First-principles data

anti-Ruddlesden–Popper Ba4As2O in I4/mmm was studied in DFT-PBEsol, where its computed smallest direct gap equals 0.541 eV.
Within rev-vdW-DF2, Sr2Sn2As3Cl3 in Cm (ε_biax = -0.75% in the (100) plane) is found to have an energy relative to the unstrained cell of 0.556 meV/atom and a mean in-plane stress, positive in tension of -0.355 GPa.